Simulation summary

gas-phase dissociation AlH2(nPr) → AlH2 + nPr by PBE0-D3(BJ)//ωB97X-D3(BJ) (remark: not checked against measurements) => bond dissociation energy (BDE) at 0 K 3.10 eV
clean (110) surface of molybdenum, surface Mo atom (bonded to 10 Mo, and to C and O of the adsorbate; 0.1 Å above the adsorbate-free surface's top heavy atom; one of 2 alike) beside intact adsorbed CO, adsorbed at a surface density of 0.89 × 10¹⁴ per cm² by r2SCAN+rVV10 => shortest Mo–Mo bond length 2.66 Å, longest Mo-Mo bond distance 3.16 Å, distance from surface Mo to the bonded C atom of the adsorbate 2.28 Å, distance from surface Mo to the bonded O atom of the adsorbate 2.29 Å
formation of surface-bound EtCp and one O adatom from the adsorbed ring species cyclo[C(CH₂CH₃)(O)CHCHCHCH] on Rh(111) by optB88-vdW//rev-vdW-DF2 (remark: not checked against measurements) => energy of reaction with all species adsorbed separately -1.00 eV
perovskite-type SrTiO₃ in which zirconium replaces 1 of the titanium atoms in 4 formula units, film orientation: (001), in-plane lattice: clamped to LaNiO₃, space group: P4, axes: pseudocubic with a ≤ b by r2SCAN+rVV10 (remark: this method missed its lab check; for one orientation of the dopants; the cell is polar, so this may be a frozen ferroelectric's response; r2SCAN+rVV10 missed a lab check of how strain shifts anatase's soft mode; omits the quantum motion that keeps real SrTiO3 non-polar) => soft-mode frequency (E ∥ a) 153 cm^-1, soft-mode frequency along the b axis 153 cm^-1, soft TO mode frequency for E ∥ c 130 cm^-1, soft-mode share of the a-axis lattice permittivity 0.11, soft-mode fraction of the ionic dielectric constant along b 0.11, soft-mode share of the c-axis lattice permittivity 0.10
splitting of MoO₂(OH)-OMoO₂OH (MoO₃ model cluster) at the Mo–O bond by H₂O₂ (its O–O bond remaining unbroken) under aqueous conditions, plus 3 explicit H2O, etchant conc. 1 M, route beginning with attachment of the incoming group to the metal by ωB97M-V/C-PCM//B3LYP-D4 (remark: this method missed its lab check; in ωB97M-V/SMD it lies below a neighboring minimum, so is no barrier from that side; includes the metal's uptake of water; the metal may hold too few waters; forms with a further bridge, which can be much lower, were left out) => relative Gibbs energy of TS2 (hydrogen transfer, 25 °C, separated reactants as zero) 36.8 kJ/mol
beta-Si3N4 in P63/m, Ag on Si's site by r2SCAN with HSE06 band edges (remark: an unsure finite-size correction) => 0–0 transition energy for hole capture starting from charge state -3 3.43 eV, reorganisation energy λ for hole capture by a centre of charge -3 0.71 eV, average vibrational quantum for hole capture by a center of charge -3 79 meV, Huang–Rhys factor S (lower bound, hole capture, q = -3) 9.0, classical hole capture barrier from the configuration coordinate diagram (initial charge -3) 2.61 eV, luminescence band width at 300 K for capture of a hole by the defect with charge -3 0.58 eV
hybrid organosilica glass (SiCOH) with CH₂ substituted for one in four bridging oxygens (simulation cell Si₃₂C₁₆O₄₈H₃₂), one CH4 molecule, bottleneck in one amorphous cell, ringed by 10 Si, 3 C and 7 O atoms, centred 1.65 Å from the closest atom of the unperturbed matrix, shortest contact d(H–H) = 1.86 Å by rev-vdW-DF2 on r2SCAN+rVV10 geometries (remark: not checked against measurements; the glass is a bond-switching model) => percolation barrier for permeation through the glass, measured from the free gas 1.46 eV, overall diffusion barrier along the optimal minimum-energy path (MEP) through the glass, referenced to the lowest-energy site 1.79 eV
gaseous CBrI2⁺, singlet, cation of: bromodiiodomethyl radical by ωB97X-D3(BJ) => harmonic frequency ω_1 (of 6 modes, lowest first) 128 cm^-1, harmonic frequency ω_2 (of 6 modes, lowest first) 148 cm^-1, harmonic frequency ω_3 (of 6 modes, lowest first) 267 cm^-1, harmonic frequency ω_4 (of 6 modes, lowest first) 384 cm^-1, harmonic frequency ω_5 (of 6 modes, lowest first) 836 cm^-1, harmonic frequency ω_6 (of 6 modes, lowest first) 879 cm^-1
SiOCH, modeled as methylated amorphous SiO₂ with 2.8 Si-CH₃ and 1.4 OH per nm², reaction O-H* + Ru(EtCp)(dmpd) → O-Ru(dmpd)* + EtCpH (Ru(EtCp)(dmpd) = (2,4-dimethylpentadienyl)(ethylcyclopentadienyl)ruthenium), supercell area 1.45 nm², p_gas = 10 Pa by transition-state theory on optB88-vdW//r2SCAN+rVV10 (remark: r2SCAN+rVV10 missed its lab check on sticking probabilities; one patch of a glass that a learned potential made; the product can fall back, so it assumes a further step that takes 1 s; the slab may have a lower form; with estimated vibrations) => log10(r_net / s⁻¹) per site at 150 °C, competing reactions neglected -12.4, log10(r_net / s⁻¹) per site at 250 °C, competing reactions neglected -12.8, log10(r_net / s⁻¹) per site at 350 °C, competing reactions neglected -12.4, log10(r_net / s⁻¹) per site at 450 °C, competing reactions neglected -10.8
MgO in Fm-3m, interstitial Cu, in the growth that favours it most, with chemical potentials relative to the elements of 0 eV for Cu by r2SCAN with HSE06 band edges (remark: a lower state may be missing; not checked against measurements) => energy of formation for net charge +2 with the electron chemical potential at the VBM 2.45 eV, energy of formation for net charge +1 with the electron chemical potential at the VBM 3.63 eV, defect formation energy at mid-gap 6.90 eV
amorphous InGaZnO_x (In/Ga/Zn molar ratio 3/1/2), Zn atom (bonded to 4 O; 2.32 Å from the defect) at an O vacancy (charge 0; the missing O was bonded to 1 In and 3 Zn; nearest metals In at 1.7 Å, Zn at 2.0 Å, Zn at 2.3 Å, Zn at 2.5 Å and Zn at 3.4 Å) by r²SCAN (remark: not checked against measurements; a learned potential made the glass; it may ionize in a larger cell; with the core hole its sign may differ) => initial-state contribution to the Zn 1s binding energy shift from the average over Zn atoms in the defect-free film 0.61 eV, defect-induced initial-state shift in the Zn 1s binding energy of the same atom 0.70 eV
Sm-substituted m-phase ZrO₂ (P21/c) with a Sm cation fraction of 12.5% and a compensating O-vacancy fraction of 3.12%, unstressed, disorder represented by a single Zr₂₈Sm₄O₆₂ quasirandom cell by GGA-PBEsol (remark: not checked against measurements) => shortest axis of the pseudocubic unit cell 5.186 Å, intermediate pseudo-cubic cell parameter 5.242 Å, longest pseudocubic lattice parameter 5.333 Å
amorphous Ta₂O₅ with 4.7×10¹⁴ OH/cm², HfCl4 adsorbed on a full inhibitor layer of (dimethylamino)trimethylsilane (bound by SiMe3(NMe2) + H* → SiC3H9* + C2H7N; 3.9 per nm²), less one molecule per cell,, 1.27 nm² of surface per supercell by r2SCAN+rVV10 (remark: not checked against measurements; one patch of a glass that a learned potential made; the slab has a lower form) => molecular adsorption energy, E(surface + molecule) − E(surface) − E(molecule) -0.87 eV
amorphous SiBCN with 8 at.% H (Si₂₈B₂₄N₅₄C₈H₁₀ model), one Ne atom, bottleneck in one cell, ring of 7 Si + 2 B + 9 N, center 1.73 Å from the closest atom of the pristine glass, closest contact d(Ne–H) = 1.84 Å by rev-vdW-DF2 on r2SCAN+rVV10 geometries (remark: not checked against measurements; the glass is a bond-switching model; the top is approximate, as no saddle converged) => percolation barrier for permeation through the glass, measured from the free gas 0.24 eV, overall diffusion barrier along the optimal minimum-energy path (MEP) through the glass, referenced to the lowest-energy site 0.37 eV
iodine-modified NiSi(010) (initially bare, 10.6 adsorbed I/nm², Pnma indexing with b as the smallest lattice constant), reaction HI(g) → I(surface) + 1/2 H2(g), periodic surface cell, 1.13 nm² in area by RPBE//r2SCAN+rVV10 (remark: not checked against measurements; a rebuilt layer, which a real surface needn't reach; the starting surface has a lower form) => mean differential reaction energy over the range from zero to this coverage -0.45 eV
InGaZnO₄ (amorphous, low density, 5.53 g/cm³), interstitial H (charge 0; as H on metal; nearest metals Zn at 1.7 Å, In at 2.4 Å, Zn at 2.7 Å, Zn at 3.0 Å and Zn at 3.8 Å) by r²SCAN (remark: not checked against measurements; a learned potential made the glass; the structure isn't a minimum in HSE06; this form is never the stable one in HSE06) => rms EPR linewidth ΔB_rms (whole pattern, In, Ga and H hyperfine structure) 19.6 mT, residual In, Ga and H hyperfine-induced ESR width without the dominant nucleus (SD of the full spectrum about its centre) 12.8 mT, spin-density participation ratio normalised to a cell of about 170 atoms 0.038
diamond cubic Si in Fd-3m, Zn on Si's site next to interstitial Li, charge -1, C3v symmetry by r²SCAN => d(Li–Zn) at the defect (64-atom host supercell, 1 k-point) 2.327 Å, net spin magnetic moment 0 μ_B
neutral Tc atom interacting with a neutral Cd atom in vacuum, zero of energy at infinitely separated atoms, lowest electronic state obtained by scalar-relativistic LDA (remark: not checked against measurements) => V(r = 2.4 Å) -0.555 eV, V(r = 2.6 Å) -0.832 eV
O interstitial in an amorphous In-Ga mixed oxide (In:Ga = 1:5 by moles of metal), charge 0, as a peroxide ion, with O bonded to Ga at 1.89 Å, In at 2.19 Å, and O bonded to Ga at 1.92 Å, Ga at 1.99 Å by r²SCAN (remark: a learned potential made the glass) => O–O bond distance 1.465 Å, highest defect-mode frequency in the harmonic, fixed-host approximation 913 cm^-1, mean q_Bader of that O -0.71 e
the gas-phase reaction CoCl2(tmeda) + HF → CoFCl(tmeda) + HCl, tmeda: tetramethylethylenediamine by ωB97M-V//PBE0-D3(BJ) (remark: not checked against measurements; the saddle lies below the separated products; the barrier from the reactants' complex may be much higher) => HTS − ΣH(separated reactants) at 298 K, one step 7.3 kJ/mol, Δ‡G (one step, 298 K, 1 bar, from separated reactants) 52 kJ/mol, Δ‡G (one step, 500 K, 1 bar, from separated reactants) 83 kJ/mol, Δ‡G (one step, 700 K, 1 bar, from separated reactants) 114 kJ/mol
RhAl in Pm-3m, Al on Rh's site by r2SCAN + dilute-defect thermodynamics with r2SCAN vibrations (remark: not checked against measurements) => base-10 logarithm of the equilibrium number of defects per lattice site at 400 °C in the stoichiometric compound -22.3, log10 of the equilibrium defect concentration per lattice site at 400 °C with 0.2 at.% excess Al -11.7, log10 of the equilibrium defect concentration per lattice site at 400 °C with 0.2 at.% excess Rh -33.0
fcc Rh(111) / 4 atomic planes of Mo2N (fcc metal with ordered N in half of its octahedral holes)(001) / fcc Rh(111) junction, written from the bottom layer up, lattice-matched with 15:5:15 surface cells, strains up to 2.5%, close-packed rows misoriented by 4° at the lower interface and 4° at the upper, upper lead a twin of the lower by r²SCAN (remark: an idealized interface) => net sheet charge density of the lower Rh (Bader partitioning) -2.5 e/nm², electrons lost per unit area by the Mo₂N (Bader analysis, negative if gained) 5.1 e/nm², net Bader charge per unit area of the upper Rh -2.5 e/nm²
otherwise clean Si(001)-(2×1) with one subsurface Ge atom directly below the reaction site, reaction Cl* + H* → HCl(g) (recombinative desorption) at the two atoms of one dimer (Si-Cl and Si-H), slab model with a 2.36 nm² lateral cell by RPBE//r2SCAN+rVV10 (remark: r2SCAN+rVV10 missed its lab check on barriers; a lower path may exist; no saddle was found) => E_act 2.32 eV, overall reaction barrier, maximum energy rise from any state to a subsequent state, including product desorption 2.41 eV
the first transition state in the aqueous cleavage of the Si-O bond of Si(OH)F2-OSi(OH)3 (a cluster model of SiO2) by F⁻, 3 further explicit waters, etchant at 1 mol/L, associative path; at this point: Si-F forms by ωB97M-V/SMD//B3LYP-D4 => WBI of the Si–O bond to the leaving group 0.73, q_IAO(central Si) 2.02 e, charge of the departing O atom in the intrinsic atomic orbital basis -1.03 e, Wiberg index of the developing Si···F bond 0.20
the reaction CoO(CH2CHCH2)* → Co(CH2CHCH2)* + O* on Co(0001) by rev-vdW-DF2 (remark: this method missed its lab check) => energy barrier for the surface reaction from the adsorbed initial state 0.38 eV
titanium disilicide in Fddd, orthorhombic, cleavage along the (011) plane, C54 phase, b < a < c, cleaved at the 2.08 Å interlayer spacing, both surfaces terminated by Ti and Si by r²SCAN (remark: r2SCAN probably overstates the clean faces' magnetism) => tensile stress across the cleavage plane when rigidly opened by 1.05 Å 22.3 GPa, tensile stress across the cleavage plane when rigidly opened by 1.4 Å 13.8 GPa, tensile stress across the cleavage plane when rigidly opened by 1.9 Å 6.44 GPa, tensile stress across the cleavage plane when rigidly opened by 2.6 Å 2.21 GPa, tensile stress across the cleavage plane when rigidly opened by 3.6 Å 0.53 GPa
SiO₂/Si₀.₇₅Ge₀.₂₅(001) stack with the Si₀.₇₅Ge₀.₂₅ coherently strained to silicon, O atom (bonded to 2 Si at 1.61 to 1.67 Å with an angle of 130°; 3.5 Å from the defect's centre; 1.3 Å into the amorphous SiO2 from the interface) at an O vacancy with added F (charge 0; spin moment 1 μB; 3.8 Å into the amorphous SiO2 from the interface) in a stack by r2SCAN ΔSCF on HSE06 geometries (remark: atoms' shifts narrowly missed their lab check; one small model of the interface; the alloy is an ordered stand-in; the mean of any spin-split line) => O 1s core-level shift with respect to the mean binding energy in the interior of a-SiO₂ without the defect -1.10 eV
gas-phase dissociative electron attachment e⁻ + InMe2(SiH3) → InMe2⁻ + SiH3 by CCSD(T)//ωB97X-D3(BJ) (remark: not checked against measurements) => 0 K thermochemical threshold energy 1.34 eV
amorphous InGaO_x (In/Ga = 3/1), In atom (neighbours O at 2.10, 2.12, 2.13 and 2.20 Å; nearest metal Ga at 3.13 Å; 2.39 Å from the defect) at an O vacancy (charge +1; the missing O was bonded to 2 In and 1 Ga; nearest metals Ga at 2.0 Å, In at 2.3 Å, In at 2.4 Å, Ga at 2.9 Å and In at 3.5 Å) by LAK on r2SCAN geometries (remark: a learned potential made the glass; it may ionize in a larger cell; this form is never the stable one in HSE06) => spin-up minus spin-down s-electron count in the atomic PAW sphere 0.015 electrons, p spin population ρp inside the atom's PAW sphere 0.005 electrons, d contribution to the atomic spin moment inside the PAW sphere 0.003 electrons
interstitial Cu in amorphous NbN, optimized from starting points in the largest free-volume pockets, avg. over sites by r²SCAN (remark: this method missed its lab check; a learned potential made the glass; the glass settled further at some sites; single hops understate the barrier to diffusion) => lowest single-hop migration barrier 2.25 eV, solution energy at the transition state of the lowest-barrier hop (bulk Cu reference) 2.81 eV
calcium fluoride in Fm3̄m, cubic, ruthenium interstitial by r2SCAN with HSE06 band edges (remark: a lower state may be missing; less sure for a partly filled d or f shell; an unsure finite-size correction; the carriers may be the host's own; a charge may not be stable; the host's gap may be too narrow) => (+4/+3) defect level above the top of the valence band 1.19 eV, (+4/+3) defect level below the bottom of the conduction band 8.26 eV
free-standing (001) slab of monoclinic (P21/c) Hf₀.₅Zr₀.₅O₂ with 6 cation layers, alternating planes of hafnium and zirconium, uptake of 2 HF per 27 Å² cell on each face by r2SCAN+rVV10 (remark: not checked against measurements; sensitive to the arrangement of H) => average bond length d of H₂O with 1 cation neighbor on the lower-vacuum-level side 2.28 Å, mean q_Bader of H₂O bound to 1 cation (face with lower E_vac) 0.05 e